First-principles data

Q: What does r2SCAN+D3(BJ) give for Sb2Ga2STe4Se [Cm] (remark: doubtful: the cell and its end members may not have kept one structure)?
A: The energy of mixing from Sb2Ga2SSe5 and Sb2Ga2STe5 in the Cm structure is 6.466 meV/atom.